With HSE06+rVV10 on r2SCAN+rVV10 geometries, we obtain for In (single atom) / free-standing pristine 1L InSe (remark: not checked against measurements) a ΔE‡ for passage through the sheet, relative to the landing site of 1.73 eV.
Calculations on one Mn atom on suspended single-layer 1H-NbS2 with two vertically aligned S vacancies, one per face with RPBE on rev-vdW-DF2 geometries (remark: not checked against measurements; assumes that the spin changes freely) yield a ΔE‡ for passage through the sheet, relative to the landing site of 2.17 eV.
With RPBE on r2SCAN+rVV10 geometries, we obtain for lone Cr atom on a free-standing 1H-MoS2 sheet, one layer thick, with Re substituting for one Mo (remark: not checked against measurements; the top is a crossing of two electronic states; assumes that the spin changes freely) a ΔE‡ for passage through the sheet, relative to the landing site of 1.56 eV.
Calculations on isolated Al atom on a suspended pristine 1H-TaS2 monolayer with RPBE on rev-vdW-DF2 geometries (remark: not checked against measurements) yield a ΔE‡ for passage through the sheet, relative to the landing site of 3.12 eV.